Computed values

| formula | space group | functional | calculated band-gap energy [eV] | measured |
|---|---|---|---|---|
| FeTlSe2 | C2/m, No. 12 | DFT (r2SCAN) | 1.05 | band gap 0.68 eV (electrical conductivity vs temperature) |
| Cu2CdGeTe2Se2 | C2 | DFT (r2SCAN) | 0.15 | - |